DFT results

RbSnSb (R3m) was studied in PBEsol, where its ΔE_f equals -0.3 eV per atom.
CoPt2NiAl4 (Cmmm) was studied in PET-OMat-S (machine-learned potential), where its ΔE_f equals -0.8 eV per atom.
Within SevenNet-l3i5+D3(BJ) (machine-learned potential), Rh₂SbAsSe₂ (P2₁) is found to have a ΔE_f of -0.6 eV per atom.
Sc2SnP (Cmcm) was studied in HSE06, where its ΔE_f equals -1.1 eV per atom.
Ge3C (P3m1) was studied in SCAN (remark: doubtful: it includes the strain energy of another functional's geometry), where its ΔE_f equals 0.6 eV per atom.
Within PBEsol, MoZrSnSe₆ (R3) (remark: doubtful: it includes the strain energy of another functional's geometry) is found to have a ΔE_f of -0.6 eV per atom.
CoIr₇ (Fm3̄m) was studied in r²SCAN, where its ΔE_f equals 0.0 eV per atom.
Within HSE06, Hf₂PdAu₃ (P4mm) (remark: doubtful: it includes the strain energy of another functional's geometry) is found to have a ΔE_f of -0.8 eV per atom.
AgInGeSe₄ (I4̄) was studied in vdW-DF-cx (remark: doubtful: it includes the strain energy of another functional's geometry), where its ΔE_f equals -0.3 eV per atom.
Sc₄AsSbBi₂ (P2/m) was studied in HSE06, where its ΔE_f equals -1.1 eV per atom.
Ba₂SrCaSb₂ (P4̄m2) was studied in optB88-vdW, where its ΔE_f equals -0.9 eV per atom.
Within PBEsol, BaCaCu2Si2 (P-3m1) is found to have a ΔE_f of -0.3 eV per atom.
RuCuAl (Cmcm) was studied in r²SCAN, where its ΔE_f equals -0.2 eV per atom.
Sr₂TiAlO₆ (Fm3̄m) was studied in SCAN, where its ΔE_f equals -3.3 eV per atom.
Within SG4, MgAg₂SiTe₄ (I4̄2m) is found to have a ΔE_f of -0.2 eV per atom.
Within PBEsol, HfPtSi (F4̄3m) is found to have a ΔE_f of -1.0 eV per atom.
TaW2Ru (C2/m) was studied in PBEsol, where its ΔE_f equals 0.0 eV per atom.
Within r²SCAN+rVV10, Al2N (R-3m) (remark: doubtful: it includes the strain energy of another functional's geometry) is found to have a ΔE_f of -0.7 eV per atom.
Within RPA@r²SCAN, LiAuTe (F4̄3m) (remark: doubtful: it includes the strain energy of another functional's geometry) is found to have a ΔE_f of -0.6 eV per atom.
Mg₂NiPd (Fm3̄m) was studied in r²SCAN, where its ΔE_f equals -0.4 eV per atom.
Sc₂RhNi (P4/mmm) was studied in r²SCAN-L, where its ΔE_f equals -0.7 eV per atom.
Within LDA, NaGaO₂ (I4̄2d) (remark: doubtful: it relaxed to a cell whose proportions differ from the given one's by over 8%) is found to have a ΔE_f of -2.2 eV per atom.
CsLiHgTe₂ (I4̄m2) was studied in PET-MAD-S 1.6 (machine-learned potential), where its ΔE_f equals -0.9 eV per atom.
Cd₆TeS₄Se (Cm) was studied in r²SCAN, where its ΔE_f equals -0.8 eV per atom.
Within PBEsol, Ba₂AuN (R3̄m) is found to have a ΔE_f of -0.5 eV per atom.
Within TM, Ga₃AlBi₃As (Pm) (remark: doubtful: it includes the strain energy of another functional's geometry) is found to have a ΔE_f of 0.1 eV per atom.
Within HSE06, NbNi₆Si (P6̄m2) (remark: doubtful: it includes the strain energy of another functional's geometry) is found to have a ΔE_f of -0.2 eV per atom.
Within WC, HfAuIn (F4̄3m) is found to have a ΔE_f of -0.5 eV per atom.
LiLaS₂ (I4₁/amd) was studied in TPSS (remark: doubtful: it includes the strain energy of another functional's geometry), where its ΔE_f equals -1.9 eV per atom.
LaPtIn₃ (I4mm) was studied in r²SCAN+D3(BJ)-ATM+SOC, where its ΔE_f equals -0.7 eV per atom.
SrCdWMoO₈ (I4̄) was studied in PBEsol, where its ΔE_f equals -2.2 eV per atom.
CaCu2Si2N (I4/mmm) was studied in r²SCAN, where its ΔE_f equals -0.5 eV per atom.